Formula & Space group & System & Theory & Result \\
\hline
rhombohedral Cs1 F6 Os1 & R-3, rhombohedral & - & PBEsol & lowest optical phonon frequency at Γ (imaginary shown as negative) 43.88 cm-1 \\
orthorhombic B1 Ga2 P3 & Imm2, orthorhombic & - & MACE-MPA-0+D3(BJ) (machine-learned potential) & lowest optical phonon frequency at Γ (imaginary shown as negative) 97.36 cm-1 \\
monoclinic B3 Ca4 La1 O10 & Cm, monoclinic & at 5 GPa & r2SCAN & lowest optical phonon frequency at Γ (imaginary shown as negative) 28.10 cm-1; average high-frequency dielectric constant 3.093; isotropically averaged refractive index n(λ → ∞) 1.759 \\
monoclinic ordered Sc0.5Ga0.5N & Cm, monoclinic & - & HSE06 & lowest optical phonon frequency at Γ (imaginary shown as negative) 137.1 cm-1 \\
rhombohedral Al4 As1 In1 Sb4 & R3m, rhombohedral & - & r2SCAN & lowest optical phonon frequency at Γ (imaginary shown as negative) 35.89 cm-1 \\
NaLi2V3O6 & Cm & - & PET-OMAD-S (machine-learned potential) & lowest optical phonon frequency at Γ (imaginary shown as negative) 219.7 cm-1 \\
Ti4Ni3 & P6/mmm & - & EAM (force field) & lowest optical phonon frequency at Γ (imaginary shown as negative) 105.3 cm-1 \\
CoGe2 & Cmce & +1.5% biaxial strain in the (100) plane & PBEsol & lowest optical phonon frequency at Γ (imaginary shown as negative) 109.5 cm-1 \\